Computed values

According to PW6B95-D3(BJ)//ωB97X-D3(BJ), the pre-reactive complex for the protonolysis reaction Ta(CH3O)Cl4 + CH3OH → Ta(CH3O)2Cl3 + HCl in the gas phase (singlet) (remark: not checked against measurements) has an enthalpy minus the summed enthalpies of the isolated reactants, all at 298 K of -88.5 kJ mol⁻¹. According to PW6B95-D3(BJ)//ωB97X-D3(BJ), an intermediate of the gas-phase ligand exchange TaCp(CO)4 + AlH3 → TaH(CO)4 + AlH2Cp (singlet, with both the old and the new bonds) (remark: not checked against measurements) has an enthalpy minus the summed enthalpies of the isolated reactants, all at 298 K of 33.1 kJ mol⁻¹. At the r2SCAN-D4//ωB97X-D3(BJ) level, the reactant complex of the gas-phase ligand exchange Ti(CH3)2Cp2 + Zn(C2H5)2 → Ti(C2H5)(CH3)Cp2 + Zn(C2H5)(CH3) (singlet) (remark: not checked against measurements) shows an enthalpy minus the summed enthalpies of the isolated reactants, all at 298 K of -22.0 kJ mol⁻¹. According to PW6B95-D3(BJ)//ωB97X-D3(BJ), the reactant adduct in the vapor-phase ligand-exchange step TaH3Cl2 + BH3 → TaH4Cl + BH2Cl (singlet) (remark: not checked against measurements) has an enthalpy minus the summed enthalpies of the isolated reactants, all at 298 K of -211.4 kJ mol⁻¹.